Computed values

Nb₃NiO₈ in Cm, No. 8 by r²SCAN+rVV10 => E_f -2.6 eV/atom
Sn₂VMo₂Se₁₀ in P3̄m1, No. 164 by MS-B86bl (remark: doubtful: it includes the strain energy of another functional's geometry) => E_f -0.3 eV/atom
ordered Ta₀.₂₅Nb₁.₇₅N in P3m1, No. 156 by mBEEF (remark: doubtful: it includes the strain energy of another functional's geometry) => E_f -0.8 eV/atom
Sc₄IrAg₂Zn in R3̄m, No. 166 by r2SCAN => E_f -0.5 eV/atom
Mn₅C₂ in C2/c, No. 15 by PET-OMat-S (machine-learned potential) => E_f -0.2 eV/atom
ordered HgSe₀.₁₂₅Te₀.₈₇₅ in Pmm2, No. 25 by r2SCAN => E_f -0.2 eV/atom
BiVAs₂ in R3m, No. 160 by HSE06 (remark: doubtful: it includes the strain energy of another functional's geometry) => E_f 0.0 eV/atom
Hf2ZrTiO8 in P-42m by r2SCAN => E_f -3.7 eV/atom
KCNTe in Pbcm, No. 57 by SevenNet-0 (machine-learned potential) => E_f -0.2 eV/atom
BaSrCaFeO₆ in P4₂/mmc, No. 131 by HSE06 (remark: doubtful: it includes the strain energy of another functional's geometry) => E_f -2.0 eV/atom
MnRu₄Sn₃ in I4/mmm, No. 139 by PBEsol => E_f -0.1 eV/atom
ordered Cs₂MgSn₀.₅Si₀.₅ in Amm2, No. 38 by LAK => E_f -0.1 eV/atom
ZrGa₆ in Fm3̄m, No. 225 by LDA => E_f -0.3 eV/atom
ZnRh₂Se₄ in C2/m, No. 12 by r2SCAN => E_f -0.5 eV/atom
Li3MgPt4Zn4 in Cm by vdW-DF3-opt1 => E_f -0.6 eV/atom
ZrTlAl₂ in P4/mmm, No. 123 by r²SCAN+rVV10 (remark: doubtful: it includes the strain energy of another functional's geometry) => E_f -0.2 eV/atom
Cs₂PbSi in Cmcm, No. 63 by optB88-vdW (remark: doubtful: it relaxed to a cell whose proportions differ from the given one's by over 8%) => E_f 0.1 eV/atom
V2MoGe6 in C222 by PBEsol => E_f -0.2 eV/atom
AgAuSnO₂ in C2/c, No. 15 by WC (remark: doubtful: it includes the strain energy of another functional's geometry) => E_f -0.6 eV/atom
AgZnF3 in Pm-3m by PBEsol => E_f -1.7 eV/atom
GdYP2 in R-3m by PET-OMat-S (machine-learned potential) => E_f -1.6 eV/atom
TlKS in Pnma, No. 62 by MS-PBEl => E_f -0.7 eV/atom
Pt₄AgPdSi₂ in Cm, No. 8 by HSE06 => E_f -0.5 eV/atom
RhCuAl₄ in C2/m, No. 12 by r2SCAN => E_f -0.4 eV/atom
Cs₂BaGe₂Te₄ in C2/m, No. 12 by HSE06 => E_f -0.9 eV/atom
Ba₂ZnMoO₆ in Fm3̄m, No. 225 by MS-PBEl => E_f -2.3 eV/atom
TaW₃S₈ in P6̄m2, No. 187 by LDA (remark: doubtful: it includes the strain energy of another functional's geometry) => E_f -1.1 eV/atom
RhNiCu2Al4 in Immm by optPBE-vdW (remark: doubtful: it includes the strain energy of another functional's geometry) => E_f -0.5 eV/atom
Sn₇Ge₄Si in P3m1, No. 156 by PET-OMat-S (machine-learned potential) => E_f 0.1 eV/atom
Ca₂MnN₃ in P1̄, No. 2 by PET-OMat-S (machine-learned potential) => E_f -0.9 eV/atom
TaNbCN in R3̄m, No. 166 by PET-OMat-S (machine-learned potential) => E_f -0.8 eV/atom
Pd₃Sb₂ in Ibam, No. 72 by MACE-MPA-0 (machine-learned potential) => E_f -0.4 eV/atom